Ni$_2$CoFe$_3$ [Pmmm, no. 47] was studied in optPBE-vdW, where its formation energy from the elements equals -0.02 eV/atom.
Sn$_2$BaS$_3$ [I4/mmm, no. 139] was studied in DFT (PBEsol) (remark: without LO-TO splitting), where its highest-frequency Γ mode without LO–TO splitting equals 223 cm-1.